Simulation summary

Calculations on O_F in α-quartz beryllium fluoride (P3₁21, #152) (O doping level: 16.7%) with DFT (PBEsol) yield a calculated width of the largest electronic gap close to EF of 5.947 eV and a calculated energy of the lowest unoccupied state relative to the highest occupied state of 0.735 eV.
With PET-OMat-S (machine-learned potential), we obtain for Mo3Al3SiGe2 (C2) a formation energy of -0.31 eV/atom.
With HSE06@PBE, we obtain for the vacancy-ordered double perovskite cesium hexachlorostannate (110) surface (thickness t = 11.0 Å) an E_vac − E_CBM of 4.05 eV.
Calculations on the Ge₃PtSr (100) surface (I4mm, #107) (thickness t = 6.7 Å) with DFT (PBEsol) yield an average nearest-neighbour interatomic distance of 2.629 Å, a z_max − z_min of the slab's atomic positions of 4.701 Å and a min. internuclear distance of 2.429 Å.
With DFT (PBEsol), we obtain for a sheet of BiSbSeTe2 (C2/m) (1 layer) an E_vac − E_CBM of 4.45 eV.
With DFT (PBE), we obtain for the tetragonal zirconia (100) surface (thickness t = 9.1 Å) an E_vac − E_CBM of 2.16 eV. Experiment gives ZrO2 (phase not stated) an electron affinity of 2.07 eV.
Calculations on a (311) film of Pd (about 10 Å thick, with Co for the outermost Pd) with DFT (PBEsol) yield a magnetic moment per atom of 0.74 μB/atom.
Calculations on ZrCl₄ (zirconium tetrachloride) (P2/c, #13) with PBE+D3(BJ) (remark: doubtful) yield an average electron effective mass of 3.10 m_0.
Calculations on the (110) face of Ge₂Sb₂Te₅ (GST) (P-1, #2) (thickness t = 10.1 Å) with LAK yield an E_vac − E_CBM of 4.41 eV.
With DFT (PBEsol), we obtain for hexagonal WO3 (P6/mmm) a formation energy of -2.16 eV/atom. When WO3 (P21/c) is measured, the formation enthalpy is -201.45 kcal/mol (298 K, yellow form).
Calculations on Va_C (q = 0) (next to 2 Nb, 1 Ta and 3 V) in C₃NbTaV (P-1, #2) (supercell of 24 atoms) with r2SCAN meta-GGA yield a DOS within ~0.4 eV of EF of 0.390 states/eV per atom.
Calculations on the Fe₅Ni₄Pt (110) surface (Pmmm, #47) (thickness t = 4.2 Å) with DFT (PBE) yield an average nearest-neighbour interatomic distance of 2.440 Å, a z_max − z_min of the slab's atomic positions of 2.332 Å and a min. internuclear distance of 2.409 Å.